An O vacancy (charge +1; the missing O was bonded to 2 In and 2 Zn; nearest metals Zn at 1.9 Å, In at 2.1 Å, In at 2.4 Å, Ga at 3.0 Å and Zn at 3.4 Å) in InGaZnO4 with an amorphous structure was studied in r²SCAN (remark: not checked against measurements; a learned potential made the glass; it may ionize in a larger cell; this form is never the stable one in HSE06), where its RMS field spread σB of the whole In, Ga and H EPR hyperfine pattern about its center of gravity equals 185.5 mT, its RMS field spread σB of the whole In, Ga and H EPR hyperfine pattern about its center of gravity (largest single-nucleus contribution excluded) equals 24.2 mT and its normalized participation ratio of the spin density (~170-atom cell) equals 0.067.